First-principles data

Task: estimate the r2SCAN meta-GGA result for AgPuF6 (P-31c, No. 163).
Answer: hole effective mass mh* in the (001) plane 20 m_e and effective mass of holes in the c direction 5.8 m_e

Q: What does r2SCAN meta-GGA give for CaAg5 (F-43m, No. 216)?
A: The number of electrons in occupied 4d states per Ag atom is 9.9 and the centroid of the occupied Ag 4d PDOS (EF = 0) is -4.91 eV.

Q: What does r²SCAN+rVV10 give for RbAtCl4 (I4/mcm, No. 140)?
A: The me* in the ab plane is 1.6 m_e and the electron effective mass along [001] is 1.1 m_e.

Q: What does r²SCAN+rVV10 give for Nb7Se12 (C2/m, No. 12)?
A: The G is 30.2 GPa, the Young's modulus is 77.2 GPa, the Poisson's coefficient ν is 0.28, the ρ is 6.53 g cm⁻³, the inverse volume compressibility is 54.4 GPa and the universal anisotropy index A^U is 3.6.

Q: What does r2SCAN meta-GGA give for FeIr (I41/amd, No. 141)?
A: The ωp is 3.93 eV, the Fermi-surface rms average of vF is 3.38 ×10⁵ m/s, the ρ·λ is 12.1 ×10⁻¹⁶ Ω m², the min. plasma freq. is 3.69 eV, the ħω_p (max) is 4.35 eV and the figure of merit ρλ along the optimal transport axis is 11.4 ×10⁻¹⁶ Ω m².

Q: What does r2SCAN meta-GGA give for NbNi2Pt6 (C2/m, No. 12)?
A: The Nb 4d contribution to N(EF) in states per eV per Nb atom is 0.41, the Ni 3d contribution to N(EF) in states per eV per Ni atom is 0.95 and the Pt 5d contribution to N(EF) in states per eV per Pt atom is 0.52.

Q: What does r²SCAN+rVV10 give for Cs2BeTiTe4 (Fddd, No. 70)?
A: The principal EFG component Vzz at the Cs site is 3.30 ×10²¹ V/m², the asymmetry parameter of the electric field gradient at Cs is 0.66, the magnitude of e²qQ/h at the Cs site is 0.274 MHz, the highest pure quadrupole resonance frequency of cesium is 0.056 MHz, the principal EFG component Vzz at the Be site is -0.041 ×10²¹ V/m² and the asymmetry parameter of the electric field gradient at Be is 0.47.

Task: estimate the r²SCAN+U result for In3NpBr7 (Cm, No. 8).
Answer: number of electrons in occupied 4p states per Br atom 5.3 and centroid of the occupied Br 4p PDOS (E_VBM = 0) -2.43 eV